{"formula": "RbLuOS", "sg": "#160", "case": "point defect Cl_{S}, 1 of 7 replaced", "xc": "DFT (r2SCAN)", "calculated width of the largest electronic gap close to EF [eV]": 2.787, "calculated energy of the lowest unoccupied state relative to the highest occupied state [eV]": 0.000}
{"formula": "TiTaSi4", "sg": "Amm2", "case": "neutral Ta-on-Ti antisite, 30-atom cell", "xc": "DFT (PBEsol)", "density of electronic states g(E) within roughly 0.4 eV on either side of the Fermi level [states/eV per atom]": 0.419}
{"formula": "ordered Sn0.5Ge0.25Si0.25", "sg": "#160", "xc": "hybrid DFT (HSE06)", "calculated lowest direct band-gap energy E_dir [eV]": 0.219}
{"formula": "Pt7PdGeSi7", "sg": "#6", "xc": "rev-vdW-DF2", "density of electronic states g(E) within roughly 0.4 eV on either side of the Fermi level [states/eV per atom]": 0.268}
{"formula": "TaNbCN", "sg": "#160", "case": "(11-20) slab, film thickness 6.3 Å", "xc": "optB88-vdW", "vacuum work function [eV]": 4.27}
{"formula": "Cd2P3Cl", "sg": "C2/c", "case": "(001) surface, 11.3 Å film", "xc": "DFT (PBE)", "E_vac − E_VBM [eV]": 5.14}
{"formula": "Hf3MoW2N6", "sg": "P-62m", "xc": "DFT (PBE)", "density of electronic states g(E) within roughly 0.4 eV on either side of the Fermi level [states/eV per atom]": 0.386}
{"formula": "SnTi3O8", "sg": "#156", "xc": "MACE-MPA-0+D3(BJ) (machine-learned potential)", "formation energy [eV per atom]": -2.64}
{"formula": "NbSTe", "sg": "#160", "case": "ultrathin sheet, 2L", "xc": "MS2", "remark": "doubtful", "vacuum work function [eV]": 5.05}
{"formula": "BiSb3Te6", "sg": "#8", "case": "neutral point defect V_{Te} (site 5 of 6), 30-site supercell, all Δμ = 0 relative to the elemental phases", "xc": "PET-OMAD-S+D3(BJ) (machine-learned potential)", "formation enthalpy [eV]": 1.48}
{"formula": "CdZnSeTe", "sg": "#160", "case": "point defect As_{Se}, 1 of 7 replaced", "xc": "DFT (PBE)", "energy of substitution [eV]": 1.91}
{"formula": "Pt12PdAu2", "sg": "#12", "xc": "SevenNet-l3i5 (machine-learned potential)", "formation energy [eV per atom]": 0.00}
{"formula": "TiO2", "sg": "Pnma", "case": "(010) surface, 9.4 Å film", "measured": "TiO2 (rutile, P42/mnm): electron affinity 4 eV (single crystal, vacuum-reduced n-type, derived using Au work function 4.9 eV, Au Schottky barrier height)", "xc": "hybrid DFT (HSE06)", "electron affinity (EA) [eV]": 3.98}
{"formula": "PdPt3Ge2Si2", "sg": "#6", "xc": "DFT (PBE)", "density of electronic states g(E) within roughly 0.4 eV on either side of the Fermi level [states/eV per atom]": 0.272, "ΔH_mix relative to Pt2GeSi (Pmc21) and Pd2GeSi (Pmc21) [meV/atom]": -4.121}
{"formula": "AlB2-type TaB2", "sg": "P6/mmm", "case": "(11-20) surface, 9.3 Å film", "xc": "DFT (PBEsol)", "nearest-neighbor distance averaged over all atoms [Å]": 1.978, "height difference between the highest and lowest nuclei in the film [Å]": 7.739, "shortest interatomic distance [Å]": 1.745}
{"formula": "YNbPd", "sg": "#107", "xc": "DFT (PBEsol)", "density of electronic states g(E) within roughly 0.2 eV on either side of the Fermi level [states/eV per atom]": 0.904, "average vF [10⁵ m/s]": 2.583, "arithmetic mean of the Voigt and Reuss shear moduli [GPa]": 36.10, "VRH Young's modulus [GPa]": 95.48, "elastic stiffness constant C11 [GPa]": 126.4, "elastic stiffness constant C12 [GPa]": 60.33}